Task: estimate the PBE+D3(BJ) result for a Sb-on-Se substitution (SbSe) (site 1 of 2) in TiNbW2S4Se4 (No. 187) (Sb doping level: 6.25%).
Answer: electronic DOS in a window of about ±0.4 eV centered on the Fermi energy 0.484 states/eV per atom

Task: estimate the DFT (r2SCAN) result for FeCoAl2 (No. 225).
Answer: volume 11 Å³ per atom

Q: What does PET-OMAD-S (machine-learned potential) give for Sn2Ge3SeTe4 (No. 8)?
A: The min. optical phonon freq. at Γ (imag. as negative) is 39.12 cm⁻¹.

Task: estimate the DFT-PBE result for Al2CS (R3m).
Answer: computed band gap E_g 0.9 eV

Q: What does EAM (force field) give for Pt2Pd3 (No. 71) (remark: without LO-TO splitting)?
A: The highest Γ-point phonon frequency is 196 cm⁻¹.

Task: estimate the HSE06@PBE result for CdZn2S2Se (I-4m2).
Answer: computed minimum direct band gap 2.300 eV

Task: estimate the PBE+D3 result for Al4N2SbP (No. 6).
Answer: electronic DOS in a window of about ±0.4 eV centered on the Fermi energy 0.128 states/eV per atom

Q: What does HSE06@PBE give for a (11-20)-oriented NaAgClBr surface (No. 160) (t_film = 6.1 Å)?
A: The CBM depth below vacuum is 2.5 eV.

Q: What does RPBE give for a neutral Hg interstitial in Hg3Zn3Se3Te2S (P31m) (36-atom cell)?
A: The computed widest DOS gap near the Fermi level E_F is 0.248 eV and the computed HOMO-LUMO gap is 0.248 eV.

Q: What does DFT (r2SCAN) give for a (110)-oriented LiCrRu2 surface (No. 225) (t_film = 6.2 Å) (remark: doubtful)?
A: The computed band gap E_g is 0.0 eV.

Task: estimate the DFT (LDA) result for a (100)-oriented Zn5S4Te surface (No. 119) (t_film = 3.9 Å).
Answer: surface energy σ 0.5 J m⁻²

Task: estimate the B3LYP result for Ga3AlAsP2Sb (No. 8) (remark: doubtful: it includes the strain energy of another functional's geometry).
Answer: Ga3AlAs3Sb–Ga3AlP3Sb mixing energy (R3m endmembers as reference) 1.314 meV per atom

Q: What does LAK give for a Ge-on-Al substitution (GeAl) in Nb2AlC MAX phase (on 1 of 8 sublattice sites)?
A: The electronic DOS in a window of about ±0.4 eV centered on the Fermi energy is 0.344 states/eV per atom.

Task: estimate the HSE03 result for the (100) surface of Al6P3As2Sb (C2) (18.0 Å film).
Answer: computed band gap E_g 1.2 eV

Q: What does DFT (LDA) give for YTaSe2S4 (No. 6)?
A: The electronic DOS in a window of about ±0.4 eV centered on the Fermi energy is 0.218 states/eV per atom.

Q: What does DFT-PBEsol give for HfVSe4 (P21/c)?
A: The volume is 21 Å³ per atom.